r2SCAN-D4/SMD//B3LYP-D4 predicts that the cleavage of the B–O bond by H<sub>3</sub>PO<sub>4</sub> in water for the B(OH)<sub>2</sub>-OB(OH)<sub>2</sub> cluster model of B<sub>2</sub>O<sub>3</sub> (extra explicit waters: 3, etchant: 1 M, mechanism: associative) (remark: this method missed its lab check) has a Gibbs energy of the reactant complex relative to the separated reactants (25 °C) of 18.0 kJ/mol, a Gibbs energy of the first transition state relative to the separated reactants (B-O forms, 25 °C) of 36.5 kJ/mol, a Gibbs energy of the first intermediate relative to the separated reactants (adduct, 25 °C) of 29.3 kJ/mol, a Gibbs energy of the second intermediate relative to the separated reactants (adduct, 25 °C) of 37.1 kJ/mol, a Gibbs energy of the third transition state relative to the separated reactants (B-O breaks, 25 °C) of 39.4 kJ/mol and a Gibbs energy of the product complex relative to the separated reactants (25 °C) of 9.3 kJ/mol.
ωB97M-V/SMD//B3LYP-D4 gives In–P hydrolysis (cluster: In(OH)<sub>2</sub>(H<sub>2</sub>O)-PH<sub>2</sub>, model for: InP, reagent and solvent: water) (1 further explicit water, in pure water, hydrolysis) (remark: this method missed its lab check; includes the metal's uptake of water; the metal may hold too few waters) a Gibbs energy of the reactant complex relative to the separated reactants (25 °C) of 5.5 kJ/mol, a Gibbs energy of the first transition state relative to the separated reactants (3 H transfers, 25 °C) of 98.9 kJ/mol, a Gibbs energy of the intermediate relative to the separated reactants (with the bond whole and no new group other than water on the metal, 25 °C) of 41.0 kJ/mol and a Gibbs energy of the product complex relative to the separated reactants (25 °C) of 47.9 kJ/mol.
ωB97M-V/SMD//B3LYP-D4 gives the reaction of H<sub>3</sub>O⁺(aq) with the GaP model cluster Ga(OH)<sub>2</sub>(H<sub>2</sub>O)-PH<sub>2</sub> that hydrolyzes the Ga–P bond (hydrolysis in 1 M etchant with 3 extra explicit solvent waters) (remark: this method missed its lab check; includes the metal's uptake of water; the metal may hold too few waters) a Gibbs energy of the reactant complex relative to the separated reactants (25 °C) of -13.9 kJ/mol, a Gibbs energy of the first transition state relative to the separated reactants (H transfer, 25 °C) of 53.6 kJ/mol, a Gibbs energy of the intermediate relative to the separated reactants (with the bond whole and no new group other than water on the metal, 25 °C) of 8.4 kJ/mol and a Gibbs energy of the product complex relative to the separated reactants (25 °C) of -10.7 kJ/mol.
ωB97M-V/SMD//B3LYP-D4 gives the aqueous cleavage of the Hf-O bond of Hf(OH)3-OAl(OH)2(H2O) (a cluster model of doped or mixed HfO2) by HF with H3O⁺ (3 extra explicit H2O, [preassociated etchant] = 1 M, via initial coordination of the entering group to the metal) (remark: this method missed its lab check; includes the metal's uptake of water; the metal may hold too few waters; forms with a further bridge, which can be much lower, were left out) a Gibbs energy of the reactant complex relative to the separated reactants (25 °C) of -111.7 kJ/mol, a Gibbs energy of the first transition state relative to the separated reactants (Hf-F forms, 25 °C) of -70.7 kJ/mol, a Gibbs energy of the intermediate relative to the separated reactants (with the bond whole and a new group other than water on the metal, 25 °C) of -151.1 kJ/mol, a Gibbs energy of the second transition state relative to the separated reactants (Hf-O breaks, 25 °C) of -112.7 kJ/mol and a Gibbs energy of the product complex relative to the separated reactants (25 °C) of -142.1 kJ/mol.
DLPNO-CCSD(T)/CBS//B3LYP-D4 plus ωB97M-V/SMD solvation gives the H<sub>2</sub>O<sub>2</sub>-induced oxidation in water of the Ga–P linkage in a Ga(OH)<sub>2</sub>(H<sub>2</sub>O)–PH<sub>2</sub> cluster representing GaP (stepwise oxidative pathway, 1 M etchant, 3 added explicit waters) (remark: this method missed its lab check; includes the metal's uptake of water; the metal may hold too few waters) a Gibbs energy of the reactant complex relative to the separated reactants (25 °C) of 0.7 kJ/mol, a Gibbs energy of the first transition state relative to the separated reactants (P-O forms, O-O breaks and 2 H transfers, 25 °C) of 98.2 kJ/mol, a Gibbs energy of the first intermediate relative to the separated reactants (with the bond whole and no new group other than water on the metal after the oxidant has split, 25 °C) of -319.4 kJ/mol, a Gibbs energy of the second transition state relative to the separated reactants (Ga-O forms, 25 °C) of -300.0 kJ/mol, a Gibbs energy of the second intermediate relative to the separated reactants (with the bond whole and a new group other than water on the metal after the oxidant has split, 25 °C) of -308.0 kJ/mol and a Gibbs energy of the product complex relative to the separated reactants (25 °C) of -341.8 kJ/mol.
ωB97M-V/C-PCM//B3LYP-D4 predicts that the aqueous reaction in which HF breaks the Ge-Ge bond of the Ge model cluster Ge(GeH<sub>3</sub>)(OH)<sub>2</sub>-GeH<sub>3</sub> (extra explicit waters: 3, etchant: 1 M, mechanism: associative) (remark: this method missed its lab check) has a Gibbs energy of the reactant complex relative to the separated reactants (25 °C) of 11.1 kJ/mol, a Gibbs energy of the first intermediate relative to the separated reactants (adduct, 25 °C) of 57.4 kJ/mol, a Gibbs energy of the second transition state relative to the separated reactants (Ge-Ge breaks, 25 °C) of 132.9 kJ/mol, a Gibbs energy of the second intermediate relative to the separated reactants (with the bond broken and a new group on the center, 25 °C) of 132.0 kJ/mol, a Gibbs energy of the third transition state relative to the separated reactants (2 H transfers, 25 °C) of 131.9 kJ/mol and a Gibbs energy of the product complex relative to the separated reactants (25 °C) of -7.6 kJ/mol.
ωB97M-V/SMD//B3LYP-D4 predicts that the aqueous cleavage of the Si-O bond of Si(CH3)-O at a corner of the cage Si4O6, whose other corners bear H (a cluster model of a low-k organosilicate) by water (direct mechanism in pure water, no adduct, 3 extra explicit H2O) (remark: this method missed its lab check) has a Gibbs energy of the reactant complex relative to the separated reactants (25 °C) of 26.5 kJ/mol, a Gibbs energy of the transition state relative to the separated reactants (Si-O forms, Si-O breaks and 4 H transfers, 25 °C) of 84.6 kJ/mol and a Gibbs energy of the product complex relative to the separated reactants (25 °C) of -42.4 kJ/mol.
r2SCAN-D4/SMD//B3LYP-D4 predicts that Ga–As hydrolysis (cluster: Ga(OH)<sub>2</sub>(H<sub>2</sub>O)-AsH<sub>2</sub>, model for: GaAs, reagent and solvent: water) (1 further explicit water, in pure water, hydrolysis) (remark: this method missed its lab check; includes the metal's uptake of water; the metal may hold too few waters) has a Gibbs energy of the reactant complex relative to the separated reactants (25 °C) of -3.9 kJ/mol, a Gibbs energy of the first transition state relative to the separated reactants (3 H transfers, 25 °C) of 60.1 kJ/mol, a Gibbs energy of the intermediate relative to the separated reactants (with the bond whole and no new group other than water on the metal, 25 °C) of 26.6 kJ/mol, a Gibbs energy of the second transition state relative to the separated reactants (Ga-O forms and Ga-As breaks, 25 °C) of 55.0 kJ/mol and a Gibbs energy of the product complex relative to the separated reactants (25 °C) of 12.4 kJ/mol.
LC-ωPBE-D3(BJ)/SMD//B3LYP-D4 predicts that the aqueous cleavage of the Si-O bond of Si(CH3)3-OSi(OH)3 (a cluster model of a silylated oxide or low-k film) by HCl (3 more waters included explicitly, 1 mol dm⁻³ etchant with its components already associated, proceeds directly with no adduct) (remark: this method missed its lab check) has a Gibbs energy of the reactant complex relative to the separated reactants (25 °C) of 12.1 kJ/mol, a Gibbs energy of the transition state relative to the separated reactants (Si-Cl forms, Si-O breaks and H transfer, 25 °C) of 104.3 kJ/mol and a Gibbs energy of the product complex relative to the separated reactants (25 °C) of 45.9 kJ/mol.
PBE0-D3(BJ)/SMD//B3LYP-D4 predicts that Sc–O bond cleavage in Sc(OH)F(H<sub>2</sub>O)-OSc(OH)<sub>2</sub>(H<sub>2</sub>O) (a cluster model of Sc<sub>2</sub>O<sub>3</sub>) by OH⁻ in aqueous solution (hydrolysis in 1 M etchant with 3 extra explicit solvent waters) (remark: this method missed its lab check; includes the metal's uptake of water; the metal may hold too few waters; forms with a further bridge, which can be much lower, were left out) has a Gibbs energy of the reactant complex relative to the separated reactants (25 °C) of -74.4 kJ/mol, a Gibbs energy of the transition state relative to the separated reactants (Sc-O breaks, 25 °C) of -36.9 kJ/mol and a Gibbs energy of the product complex relative to the separated reactants (25 °C) of -46.2 kJ/mol.
ωB97M-V/SMD//B3LYP-D4 predicts that the oxidation of the Si-Si bond in the silicon cluster model SiH<sub>2</sub>(SiH<sub>3</sub>)-SiH<sub>3</sub> by aqueous H<sub>2</sub>O<sub>2</sub>/HF (3 additional explicit water molecules, 1 M preassociated etchant, single-step oxidation) (remark: this method missed its lab check) has a Gibbs energy of the reactant complex relative to the separated reactants (25 °C) of 28.3 kJ/mol, a Gibbs energy of the transition state relative to the separated reactants (2 Si-O bonds form, Si-Si breaks, O-O breaks and 2 H transfers, 25 °C) of 129.9 kJ/mol and a Gibbs energy of the product complex relative to the separated reactants (25 °C) of -467.3 kJ/mol.
DLPNO-CCSD(T)/CBS//B3LYP-D4 plus ωB97M-V/SMD solvation predicts that Ge–O scission by OH⁻(aq) in the Ge(OH)<sub>3</sub>-OSiH<sub>3</sub> cluster representing the oxide of SiGe (extra explicit waters: 3, etchant: 1 M, mechanism: associative) (remark: this method missed its lab check) has a Gibbs energy of the reactant complex relative to the separated reactants (25 °C) of -8.9 kJ/mol, a Gibbs energy of the first transition state relative to the separated reactants (Ge-O forms and H transfer, 25 °C) of 29.8 kJ/mol, a Gibbs energy of the intermediate relative to the separated reactants (adduct, 25 °C) of -15.6 kJ/mol, a Gibbs energy of the second transition state relative to the separated reactants (Ge-O breaks, 25 °C) of 6.7 kJ/mol and a Gibbs energy of the product complex relative to the separated reactants (25 °C) of -15.9 kJ/mol.